RuNiGe4 [R-3m] by LDA (remark: doubtful: it includes the strain energy of another functional's geometry) => formation energy -0.16 eV per atom
zinc-blende cadmium selenide [F-43m, #216] by Stillinger-Weber (force field) => G_H 31.25 GPa, modulus of elasticity (Hill average) 78.48 GPa, C11 87.51 GPa, C12 36.53 GPa, C44 35.82 GPa; vs measured: CdSe (F-43m): Young's modulus 53 GPa (film, on GaSb (211)B substrate, nanoindentation); CdSe (P63mc): shear modulus 15 GPa (polycrystal, 298 K)
Cu2TlSe2 [I4/mmm] by r2SCAN => density of states N(E) averaged over approximately E_F ± 0.2 eV 0.464 states/eV per atom
Sc2InGaO6 [Cm, #8], -0.75% uniaxial strain along [010] by r2SCAN (remark: doubtful) => m_h* (harmonic average over directions) 2.591 m₀
PbGeSi4 [Imm2, #44] by PBEsol (remark: without LO-TO splitting) => highest phonon wavenumber at q = 0 (without LO–TO splitting) 451 1/cm
Mg3Fe3As4 [P-43m, #215] by PET-OMat-S (machine-learned potential) (remark: not the ground state) => lowest zone-center optical phonon frequency (negative if imaginary) 84.34 1/cm
Pb2HfGeSi2N8 [Cm, #8] by PBEsol => atomic volume 11.8 Å3/atom
InScO3 [C2/m, #12] by LDA => calculated direct band gap 2.880 eV
CoIrCuAl [I-4m2, #119] by SevenNet-l3i5 (machine-learned potential) => incompressibility 201 GPa
CdHgSeTe [R3m] by PET-OMat-S (machine-learned potential) (remark: without LO-TO splitting) => highest phonon wavenumber at q = 0 (without LO–TO splitting) 147 1/cm
MgZnSi2N4 [P21, #4], -0.8% uniaxial strain along [100] by PBE0@PBE => calculated direct band gap 6.260 eV
SnGe [P63/mmc] by PBE => formation energy 0.20 eV per atom